Calculated properties

PBEsol gives a supported Pt_5 cluster on bare c-TaN(100) with a distorted substrate (lowest form found, unreacted with the surface) (remark: the same calculation in r2SCAN+rVV10 missed its lab check; a soft, vacancy-free slab, unlike the real crystal) an energy released per atom when isolated adatoms aggregate into the cluster (positive if exothermic) of 0.69 eV and a formation energy per atom relative to the bulk metal of 0.56 eV.
PBEsol gives 3-atom Ir cluster on the Ti(0001) surface (lowest form found, unreacted with the surface) (remark: the same calculation in r2SCAN+rVV10 missed its lab check; includes a change of the slab's own moment; the program warned about an electronic state; the slab's magnetism may be an artefact) an energy released per atom when isolated adatoms aggregate into the cluster (positive if exothermic) of -0.08 eV, a detachment energy of one atom to an isolated adatom of -0.01 eV, a formation energy per atom relative to the bulk metal of -0.78 eV and an energy released per atom on forming the adsorbed cluster from free gas-phase atoms (positive if exothermic) of 9.16 eV.
HSE06+D3(BJ)//r2SCAN+rVV10 gives Mo_2 on 2D hexagonal BN (monolayer) (lowest form found, unreacted with the surface) (remark: the same calculation in r2SCAN+rVV10 missed its lab check; the flat form isn't level) an energy released per atom when isolated adatoms aggregate into the cluster (positive if exothermic) of 1.15 eV, a detachment energy of one atom to an isolated adatom of 2.31 eV and an energy released per atom on forming the adsorbed cluster from free gas-phase atoms (positive if exothermic) of 1.53 eV.
PBEsol predicts that Bi2 cluster adsorbed on the clean (-111) surface of monoclinic HfO2 (lowest form found, unreacted with the surface) (remark: the same calculation in r2SCAN+rVV10 missed its lab check) has an energy released per atom when isolated adatoms aggregate into the cluster (positive if exothermic) of 1.01 eV, a detachment energy of one atom to an isolated adatom of 2.03 eV and an energy released per atom on forming the adsorbed cluster from free gas-phase atoms (positive if exothermic) of 2.06 eV.
PBEsol predicts that an adsorbed palladium cluster of 5 atoms on clean TiN(100) (lowest form found, unreacted with the surface) (remark: the same calculation in r2SCAN+rVV10 missed its lab check) has an energy released per atom when isolated adatoms aggregate into the cluster (positive if exothermic) of 0.81 eV, a detachment energy of one atom to an isolated adatom of 1.27 eV, a formation energy per atom relative to the bulk metal of 0.82 eV, an energy released per atom on forming the adsorbed cluster from free gas-phase atoms (positive if exothermic) of 3.63 eV and a reaction energy for dissociation into adsorbed fragments of 3 and 2 atoms of 1.80 eV.
rev-vdW-DF2 predicts that a cluster of 4 Mo atoms on graphene (lowest form found, unreacted with the surface) (remark: the same calculation in r2SCAN+rVV10 missed its lab check) has an energy released per atom when isolated adatoms aggregate into the cluster (positive if exothermic) of 3.10 eV, a detachment energy of one atom to an isolated adatom of 4.38 eV, a formation energy per atom relative to the bulk metal of 3.27 eV, an energy released per atom on forming the adsorbed cluster from free gas-phase atoms (positive if exothermic) of 3.49 eV and a reaction energy for dissociation into adsorbed fragments of 2 and 2 atoms of 4.05 eV.
RPBE predicts that Pd_4 adsorbed on the (2×2) O(hcp)/Ru(0001) surface at 0.25 ML O coverage (lowest form found, unreacted with the surface) (remark: the same calculation in r2SCAN+rVV10 missed its lab check; a larger cell may hold a lower, longer shape; rests on an intact structure that is metastable against reacting with the surface) has an energy released per atom when isolated adatoms aggregate into the cluster (positive if exothermic) of 0.05 eV, a detachment energy of one atom to an isolated adatom of 0.08 eV, an energy released per atom on forming the adsorbed cluster from free gas-phase atoms (positive if exothermic) of 2.68 eV and a reaction energy for dissociation into adsorbed fragments of 2 and 2 atoms of 0.37 eV.
r2SCAN+rVV10 predicts that 5-atom Sn cluster on the Ta(110) surface (lowest form found, unreacted with the surface) (remark: this method missed its lab check) has an energy released per atom when isolated adatoms aggregate into the cluster (positive if exothermic) of 0.30 eV, a detachment energy of one atom to an isolated adatom of 0.19 eV, an energy released per atom on forming the adsorbed cluster from free gas-phase atoms (positive if exothermic) of 4.64 eV and a reaction energy for dissociation into adsorbed fragments of 3 and 2 atoms of 0.47 eV.
r2SCAN+rVV10 gives a 5-atom Mo cluster on hydroxylated α-Al2O3(0001), with 15.3 bridging OH per nm² (lowest form found, unreacted with the surface) (remark: this method missed its lab check; rests on an intact structure that is metastable against reacting with the surface) an energy released per atom when isolated adatoms aggregate into the cluster (positive if exothermic) of 2.30 eV, a detachment energy of one atom to an isolated adatom of 3.70 eV, a formation energy per atom relative to the bulk metal of 3.14 eV, an energy released per atom on forming the adsorbed cluster from free gas-phase atoms (positive if exothermic) of 2.85 eV and a reaction energy for dissociation into adsorbed fragments of 3 and 2 atoms of 3.92 eV.
PBEsol predicts that the Ta_n cluster (n = 3) adsorbed on a 1T-phase PtSe2 monolayer (lowest form found, including any reaction with the surface) (remark: the same calculation in r2SCAN+rVV10 missed its lab check; an atom lies within the surface; it reacts with the surface, and a lower structure may well be missing) has an energy released per atom when isolated adatoms aggregate into the cluster (positive if exothermic) of 1.12 eV, a formation energy per atom relative to the bulk metal of -0.07 eV and an energy released per atom on forming the adsorbed cluster from free gas-phase atoms (positive if exothermic) of 9.00 eV.
r2SCAN+rVV10 predicts that Al_3 on unpassivated Si(100) p(2×2) (buckled-dimer reconstruction) (lowest form found, unreacted with the surface) (remark: this method missed its lab check) has an energy released per atom when isolated adatoms aggregate into the cluster (positive if exothermic) of 0.63 eV, a detachment energy of one atom to an isolated adatom of 0.58 eV, a formation energy per atom relative to the bulk metal of -0.17 eV and an energy released per atom on forming the adsorbed cluster from free gas-phase atoms (positive if exothermic) of 3.91 eV.
HSE06+D3(BJ)//r2SCAN+rVV10 gives Pt_4/ML-MoS2 (ML = monolayer) (lowest form found, unreacted with the surface) (remark: the same calculation in r2SCAN+rVV10 missed its lab check) an energy released per atom when isolated adatoms aggregate into the cluster (positive if exothermic) of 0.74 eV, an energy released per atom on forming the adsorbed cluster from free gas-phase atoms (positive if exothermic) of 3.73 eV and a reaction energy for dissociation into adsorbed fragments of 2 and 2 atoms of 2.46 eV.
PBEsol predicts that 4-atom Au cluster on the Ag(111) surface (lowest form found, unreacted with the surface) (remark: the same calculation in r2SCAN+rVV10 missed its lab check; a larger cell may hold a lower, longer shape) has an energy released per atom when isolated adatoms aggregate into the cluster (positive if exothermic) of 0.23 eV, a detachment energy of one atom to an isolated adatom of 0.37 eV, a formation energy per atom relative to the bulk metal of 0.52 eV, an energy released per atom on forming the adsorbed cluster from free gas-phase atoms (positive if exothermic) of 3.21 eV and a reaction energy for dissociation into adsorbed fragments of 2 and 2 atoms of 0.60 eV.
PBEsol predicts that a 3-atom W cluster on β-Si3N4(0001) with 6.0 Si-H and 6.0 NH per nm² (lowest form found, including any reaction with the surface) (remark: the same calculation in r2SCAN+rVV10 missed its lab check; it reacts with the surface, and a lower structure may well be missing) has an energy released per atom when isolated adatoms aggregate into the cluster (positive if exothermic) of 2.07 eV, a formation energy per atom relative to the bulk metal of 3.16 eV and an energy released per atom on forming the adsorbed cluster from free gas-phase atoms (positive if exothermic) of 5.98 eV.
RPBE predicts that Al4 cluster on Al(111) (lowest form found, unreacted with the surface) (remark: the same calculation in r2SCAN+rVV10 missed its lab check) has an energy released per atom when isolated adatoms aggregate into the cluster (positive if exothermic) of 0.37 eV, a detachment energy of one atom to an isolated adatom of 0.54 eV, a formation energy per atom relative to the bulk metal of 0.34 eV, an energy released per atom on forming the adsorbed cluster from free gas-phase atoms (positive if exothermic) of 2.82 eV and a reaction energy for dissociation into adsorbed fragments of 2 and 2 atoms of 0.78 eV.
RPBE predicts that 6-atom Ta cluster on the W(110) surface (lowest form found, unreacted with the surface) (remark: the same calculation in r2SCAN+rVV10 missed its lab check) has an energy released per atom when isolated adatoms aggregate into the cluster (positive if exothermic) of 0.54 eV, a detachment energy of one atom to an isolated adatom of 0.90 eV, a formation energy per atom relative to the bulk metal of 0.25 eV, an energy released per atom on forming the adsorbed cluster from free gas-phase atoms (positive if exothermic) of 7.22 eV, a reaction energy for dissociation into adsorbed fragments of 4 and 2 atoms of 0.99 eV and a reaction energy for dissociation into adsorbed fragments of 3 and 3 atoms of 1.07 eV.
HSE06+D3(BJ)//r2SCAN+rVV10 predicts that Mn_6/ML-WSe2 (ML = monolayer) (lowest form found, unreacted with the surface) (remark: the same calculation in r2SCAN+rVV10 missed its lab check; the program warned about an electronic state; the flat form isn't level) has an energy released per atom when isolated adatoms aggregate into the cluster (positive if exothermic) of 0.84 eV, an energy released per atom on forming the adsorbed cluster from free gas-phase atoms (positive if exothermic) of 1.28 eV and a reaction energy for dissociation into adsorbed fragments of 4 and 2 atoms of 1.50 eV.
r2SCAN+rVV10 predicts that 5-atom Al cluster on the Cu(100) surface (lowest form found, unreacted with the surface) (remark: this method missed its lab check; a larger cell may hold a lower, longer shape) has an energy released per atom when isolated adatoms aggregate into the cluster (positive if exothermic) of 0.22 eV, a detachment energy of one atom to an isolated adatom of 0.17 eV, a formation energy per atom relative to the bulk metal of -0.27 eV, an energy released per atom on forming the adsorbed cluster from free gas-phase atoms (positive if exothermic) of 4.00 eV and a reaction energy for dissociation into adsorbed fragments of 3 and 2 atoms of 0.54 eV.
rev-vdW-DF2 gives a 3-atom Sn cluster on α-cristobalite SiO2(101) with 4.9 single silanols per nm² (lowest form found, unreacted with the surface) (remark: the same calculation in r2SCAN+rVV10 missed its lab check; the flat form isn't level) an energy released per atom when isolated adatoms aggregate into the cluster (positive if exothermic) of 1.37 eV and a detachment energy of one atom to an isolated adatom of 2.35 eV.
HSE06+D3(BJ)//r2SCAN+rVV10 gives a 2-atom Cu cluster on Si0.5Ge0.5(100)-(2×1), with one H on each dimer atom (lowest form found, unreacted with the surface) (remark: the same calculation in r2SCAN+rVV10 missed its lab check; an atom lies within the surface; includes the cost of raising sunken adatoms to the surface; rests on an intact structure that is metastable against reacting with the surface) an energy released per atom when isolated adatoms aggregate into the cluster (positive if exothermic) of 0.45 eV and a detachment energy of one atom to an isolated adatom of 0.89 eV.
r2SCAN+rVV10 gives an adsorbed titanium cluster of 6 atoms on clean TiC(100) (lowest form found, unreacted with the surface) (remark: this method missed its lab check; a larger cell may hold a lower, longer shape; rests on an intact structure that is metastable against reacting with the surface) an energy released per atom when isolated adatoms aggregate into the cluster (positive if exothermic) of 0.40 eV, a detachment energy of one atom to an isolated adatom of 0.41 eV, a formation energy per atom relative to the bulk metal of 0.69 eV, an energy released per atom on forming the adsorbed cluster from free gas-phase atoms (positive if exothermic) of 4.19 eV, a reaction energy for dissociation into adsorbed fragments of 4 and 2 atoms of 0.78 eV and a reaction energy for dissociation into adsorbed fragments of 3 and 3 atoms of 0.70 eV.
r2SCAN+rVV10 predicts that 3-atom W cluster on the Rh(111) surface (lowest form found, unreacted with the surface) (remark: this method missed its lab check; the slab's magnetism may be an artefact) has an energy released per atom when isolated adatoms aggregate into the cluster (positive if exothermic) of 0.28 eV, a detachment energy of one atom to an isolated adatom of 1.02 eV, a formation energy per atom relative to the bulk metal of 1.70 eV and an energy released per atom on forming the adsorbed cluster from free gas-phase atoms (positive if exothermic) of 6.65 eV.
r2SCAN+rVV10 gives a supported cluster of 4 ruthenium atoms on bare β-Mo2N(001) (lowest form found, unreacted with the surface) (remark: this method missed its lab check; rests on an intact structure that is metastable against reacting with the surface; the slab's magnetism may be an artefact) an energy released per atom when isolated adatoms aggregate into the cluster (positive if exothermic) of 0.29 eV, a detachment energy of one atom to an isolated adatom of 0.71 eV, a formation energy per atom relative to the bulk metal of 1.33 eV, an energy released per atom on forming the adsorbed cluster from free gas-phase atoms (positive if exothermic) of 5.34 eV and a reaction energy for dissociation into adsorbed fragments of 2 and 2 atoms of 1.46 eV.
PBEsol gives a 2-atom Pt cluster on monolayer 1T-SnS2 (lowest form found, including any reaction with the surface) (remark: the same calculation in r2SCAN+rVV10 missed its lab check; it reacts with the surface, and a lower structure may well be missing) an energy released per atom when isolated adatoms aggregate into the cluster (positive if exothermic) of 0.25 eV and a formation energy per atom relative to the bulk metal of 0.57 eV.